First-principles data

compound; case; method; remark; equilibrium charge state with EF = E_VBM of GaAs [e]; stable defect charge state at EF = EC of GaAs [e]
interstitial H near the pseudomorphic In0.5Ga0.5P/GaAs(001) interface; d = 0.4 Å from interface 1 into GaAs, 1 P bond(s) for q = +1, 1 Ga bond(s) for q = -1; TASK; "one site in one model; shallow levels aren't counted; its depth differs with its charge"; 1; -1
oxygen vacancy near the HfO2/GaAs(110) interface; 5.4 Å inside the amorphous HfO2 layer from interface 1, the top (110) GaAs face, 3 Hf neighbours bonded; r2SCAN; "one site in one model; shallow levels aren't counted; a lower structure may be missing"; 2; 0.00